DFT results

c-Si, Au<sub>Si</sub>–H<sub>i</sub> complex, charge -1, spin 1/2, about C1 symmetry, nucleus: Si with 3 Si at 2.31 to 2.36 Å, 1 Au at 2.43 Å and 1 H at 2.55 Å, 3.91 Å from the atom with the most spin
functional: r2SCAN on HSE06 geometries
remark: the isotropic part lacks core polarization
isotropic ²⁹Si hyperfine parameter A<sub>iso</sub>: -74.6 MHz
²⁹Si anisotropic HFCC A<sub>aniso</sub> (A∥ = A<sub>iso</sub> + 2A_aniso): -19.0 MHz

beta-Si<sub>3</sub>N<sub>4</sub>, C<sub>Si</sub>–H<sub>i</sub> complex, charge 0, spin 1/2, about Cs symmetry, nucleus: Si with 4 N at 1.73 Å, 4.87 Å from the atom with the most spin, mean of 2 alike
functional: PBEsol on HSE06 geometries
remark: this charge is never the stable one; the isotropic part lacks core polarization
isotropic ²⁹Si hyperfine parameter A<sub>iso</sub>: -4.40 MHz
²⁹Si anisotropic HFCC A<sub>aniso</sub> (A∥ = A<sub>iso</sub> + 2A_aniso): -0.31 MHz

4H-SiC [P63mc], As on Si's site next to a vacancy of Si, 4H polytype, charge -1, spin 1, on the quasi-cubic site of Si and the quasi-cubic site of Si, about C1 symmetry, nucleus: Si with 4 C at 1.83 to 1.90 Å, 1.83 Å from the atom with the most spin, the lower in isotropic coupling's size of 2 such
functional: r2SCAN on HSE06 geometries
remark: the isotropic part lacks core polarization
isotropic ²⁹Si hyperfine parameter A<sub>iso</sub>: 15.9 MHz
²⁹Si anisotropic HFCC A<sub>aniso</sub> (A∥ = A<sub>iso</sub> + 2A_aniso): 0.21 MHz

quartz (SiO<sub>2</sub>) [P3<sub>2</sub>21], O<sub>i</sub> defect, charge +1, spin 1/2, about C1 symmetry, nucleus: Si with 4 O at 1.57 to 1.78 Å, 1.78 Å from the atom with the most spin
functional: DD-PBE0 on HSE06 geometries
remark: the isotropic part lacks core polarization
isotropic ²⁹Si hyperfine parameter A<sub>iso</sub>: 12.7 MHz
²⁹Si anisotropic HFCC A<sub>aniso</sub> (A∥ = A<sub>iso</sub> + 2A_aniso): -0.66 MHz